DFT results

## Sc₂GeSe₄ (No. 227)
r²SCAN+rVV10 results
formation energy: -1.39 eV atom⁻¹

## Nb₂O₃ (No. 83)
r2SCAN meta-GGA results
D_calc: 6.41 g/cm³
energy relative to the most stable decomposition products: 87 meV atom⁻¹
atomization energy per atom: 6.78 eV atom⁻¹
DOS at EF: 0.28 per eV per atom

## MgOs₂O₆ (No. 146)
HSE06 hybrid DFT results
maximum local magnetic moment: 1.23 μ_B
μ0M: 0.00 T
FM stabilisation energy against the most favourable competing order: -341 meV per magnetic atom

## NiIn4C2 (P-3), no spin
r2SCAN meta-GGA results
D_calc: 6.56 g/cm³
atomization energy per atom: 4.26 eV atom⁻¹
DOS at EF: 0.258 per eV per atom

## Mg₂Ga₂S₅ (No. 164)
r²SCAN+rVV10 results
elastic shear modulus: 27 GPa
Young's modulus (Y): 68 GPa

## Mn₄Ir₃Al (No. 123), (102) surface plane
r2SCAN meta-GGA results
vacuum work function: 4.13 eV

## SmFe4Al8 (P1)
r2SCAN meta-GGA results
atomic volume: 15.0 Å3/atom

## CsFeMoO₅ (No. 33)
r2SCAN meta-GGA results
maximum local magnetic moment: 3.66 μ_B
μ0M: 0.00 T
FM stabilisation energy against the most favourable competing order: -308 meV per magnetic atom

## In₂GeTe₄ (No. 147)
r²SCAN+rVV10 results
D_calc: 5.87 g/cm³
energy relative to the most stable decomposition products: 19 meV atom⁻¹
atomization energy per atom: 3.07 eV atom⁻¹

## Mg2Zn2SiN4 (Pbca)
r²SCAN+rVV10 results
formation energy: -0.80 eV atom⁻¹

## Ni₆Ir (No. 148)
r2SCAN meta-GGA results
net spin moment: 0.77 Bohr magnetons per atom

## KSrNi₂Ti₈N₁₂ (No. 12), (100) surface plane
r2SCAN meta-GGA results
surface energy σ: 0.36 J/m²

## Heusler Co₂MnSi (No. 225)
r²SCAN+rVV10 results
maximum local magnetic moment: 3.06 μ_B
μ0M: 1.35 T
absolute value of the spin polarization at EF: 100 %
FM stabilisation energy against the most favourable competing order: 186 meV per magnetic atom
experiment: ordered moment 3.57 μB (Heusler, for Mn), saturation magnetisation 1.282 T (bulk)

## KFeO(CO₃) (No. 62)
r²SCAN+U results
maximum local magnetic moment: 3.76 μ_B
μ0M: 0.00 T
FM stabilisation energy against the most favourable competing order: -130.6 meV per magnetic atom

## Rh₃V₂O₁₀ (No. 14)
r2SCAN meta-GGA results
formation energy: -1.60 eV atom⁻¹

## Zn₂SnSb₂Te (No. 156)
r²SCAN+rVV10 results
net spin moment: 0.00 Bohr magnetons per atom